a free-standing (100) film of 6 cation layers cut from rutile (P42/mnm) TiO2, in-plane lattice relaxed, with areas as cut, bare | HSE06 on r²SCAN+rVV10 geometries (remark: not checked against measurements; the k-mesh can miss a band edge) | electron affinity E_vac − E_C (bulk E_C, avg. of both faces): 5.12 eV
unsupported 3-cation-layer ZrO2 (111) slab cleaved from the monoclinic P21/c phase, with 4 × (O replaced by 2 F) on each face per 49 Å² cell | r²SCAN+rVV10 (remark: not checked against measurements; the k-mesh can miss a band edge) | electron affinity E_vac − E_C (bulk E_C, avg. of both faces): 5.45 eV
free-standing (110) film of 8 cation layers cut from zinc blende (F-43m) ZnO, indexed on a 4.5 × 4.5 × 4.5 Å cell, bare | r²SCAN+rVV10 (remark: not checked against measurements; the k-mesh can miss a band edge) | electron affinity E_vac − E_C (bulk E_C, avg. of both faces): 5.15 eV
a free-standing (010) film of 6 cation layers cut from monoclinic (P21/c) Hf0.5Zr0.5O2, Hf and Zr in alternate planes, with 1 HF taken up on each face per 27 Å² cell | r²SCAN+rVV10 (remark: not checked against measurements; sensitive to the arrangement of H; the k-mesh can miss a band edge) | electron affinity E_vac − E_C (bulk E_C, avg. of both faces): 3.58 eV